Simulation summary

monoclinic Nb2Cr2CN (No. 11), neutral H interstitial (H_i), 24 atoms per supercell; DFT (PBEsol); density of states within about 0.4 eV of the Fermi energy 0.446 states/eV per atom
orthorhombic CoPtSi2 (No. 26); DFT (r2SCAN); density of states within about 0.4 eV of the Fermi energy 0.211 states/eV per atom
rhombohedral CoNiSi4 (No. 166), neutral antisite Si on the Ni sublattice (SiNi), 24 atoms per supercell; DFT (r2SCAN); density of states within about 0.4 eV of the Fermi energy 0.235 states/eV per atom
trigonal SnGe5Si2 (No. 156); SCAN; density of states within about 0.4 eV of the Fermi energy 0.075 states/eV per atom
hexagonal TaNbN2 (No. 187), neutral H interstitial (H_i), 36 atoms per supercell; DFT (PBEsol); density of states within about 0.4 eV of the Fermi energy 0.153 states/eV per atom
AuCu3-type LuGa3, neutral native Ga interstitial (Ga_i), 32 atoms per supercell; DFT (r2SCAN) (remark: doubtful); density of states within about 0.4 eV of the Fermi energy 0.308 states/eV per atom
orthorhombic Pd3PAs (No. 25); r2SCAN+rVV10; density of states within about 0.4 eV of the Fermi energy 0.622 states/eV per atom
Ti2AlC MAX phase (No. 194), Si substitutional on Al (SiAl), 1 out of 8; DFT (PBE); density of states within about 0.4 eV of the Fermi energy 0.389 states/eV per atom
tetragonal Mo2Co2Ni (No. 139), Ga substitutional on Co (GaCo), 1 out of 10; DFT (r2SCAN); density of states within about 0.4 eV of the Fermi energy 0.793 states/eV per atom; spin polarisation near the Fermi level -32.49 %; total magnetic moment per cell 18.5 μ_B; maximum local spin moment 1.771 μ_B
orthorhombic Co4Pt2TiNiAl8 (No. 44); DFT (r2SCAN); density of states within about 0.4 eV of the Fermi energy 0.500 states/eV per atom
monoclinic Hf3ZrSe2S2Te4 (No. 8); rSCAN; density of states within about 0.4 eV of the Fermi energy 0.163 states/eV per atom
tetragonal CaN2 (No. 139); DFT-LDA; density of states within about 0.4 eV of the Fermi energy 0.449 states/eV per atom
monoclinic Ta3Nb4VN8 (No. 8); DFT (r2SCAN); density of states within about 0.4 eV of the Fermi energy 0.094 states/eV per atom
Heusler LiAg2In; DFT (PBEsol); density of states within about 0.4 eV of the Fermi energy 0.291 states/eV per atom
orthorhombic PbSiGe2 (No. 31), Bi substitutional on Pb (BiPb), dopant: Bi, 12.5%; DFT (r2SCAN); density of states within about 0.4 eV of the Fermi energy 0.165 states/eV per atom
trigonal CuZnO2 (No. 156), neutral vacancy on the Cu sublattice (VCu), 36 atoms per supercell; DFT (PBEsol); density of states within about 0.4 eV of the Fermi energy 0.593 states/eV per atom
rhombohedral TiNbCN (No. 160), Mn substitutional on Ti (MnTi), 1 out of 7; DFT (PBEsol); density of states within about 0.4 eV of the Fermi energy 0.396 states/eV per atom; spin polarisation near the Fermi level 1.74 %; total magnetic moment per cell 0.915 μ_B; maximum local spin moment 0.798 μ_B
rhombohedral SnGe3 (No. 160), neutral vacancy on the Sn sublattice (VSn), 28 atoms per supercell; DFT (PBEsol); density of states within about 0.4 eV of the Fermi energy 0.258 states/eV per atom
cubic AuLi3 (No. 225), Pt substitutional on Au (PtAu), 1 out of 8; WC; density of states within about 0.4 eV of the Fermi energy 0.318 states/eV per atom
trigonal GeSi4C (No. 156), neutral antisite Si on the C sublattice (SiC), 24 atoms per supercell; DFT (r2SCAN); density of states within about 0.4 eV of the Fermi energy 0.091 states/eV per atom
SnSi2Ge3 (P3m1); r2SCAN+rVV10; density of states within about 0.4 eV of the Fermi energy 0.064 states/eV per atom
rhombohedral Al3In (No. 166), Sn substitutional on In (SnIn), doped with 25% tin and biaxially strained by -1.5% in the (111) plane; DFT (PBE); density of states within about 0.4 eV of the Fermi energy 0.421 states/eV per atom
cubic VPtSi (No. 216), Al substitutional on Si (Al_Si), dopant: Al, 25%; DFT (PBE); density of states within about 0.4 eV of the Fermi energy 0.726 states/eV per atom; spin polarisation near the Fermi level 78.11 %; total magnetic moment per cell 2.922 μ_B; maximum local spin moment 0.756 μ_B
orthorhombic HfZr3C3N (No. 38); optB88-vdW; density of states within about 0.4 eV of the Fermi energy 0.195 states/eV per atom; mixing enthalpy with respect to Cmmm HfZr3N4 and Cmmm HfZr3C4 -42.29 meV/atom
Hf7ZrCN7 (P1), Cl substituting for N (site 1 of 7), 1 in 14; DFT (PBEsol); density of states within about 0.4 eV of the Fermi energy 0.251 states/eV per atom
trigonal GeSi8C3 (No. 156), neutral vacancy on the Si sublattice (VSi) (site 6 of 8), 36 atoms per supercell; DFT (PBEsol); density of states within about 0.4 eV of the Fermi energy 0.184 states/eV per atom
orthorhombic Ti2NbVN4 (No. 47), H substitutional on N (H_N) (next to 2 Nb and 4 Ti), dopant: H, 25%; DFT (r2SCAN); density of states within about 0.4 eV of the Fermi energy 0.529 states/eV per atom
hexagonal MoSiC2 (No. 186); DFT (r2SCAN) (remark: doubtful: the average over energy may be far from the value at the Fermi level itself, and can even change the other way); density of states within about 0.4 eV of the Fermi energy 0.470 states/eV per atom
tetragonal TaNbS8 (No. 89); MS2 (remark: doubtful); density of states within about 0.4 eV of the Fermi energy 0.223 states/eV per atom
ScGe2GaTe5 (P3m1); rVV10; density of states within about 0.4 eV of the Fermi energy 0.390 states/eV per atom
Sn4S5Te2Se, sheet; DFT (PBEsol); density of states within about 0.4 eV of the Fermi energy 0.172 states/eV per atom
orthorhombic W3GeSi5 (No. 42), As substitutional on Si (AsSi) (next to 3 Ge, 2 Si and 5 W), 1 out of 15; DFT (PBE); density of states within about 0.4 eV of the Fermi energy 0.193 states/eV per atom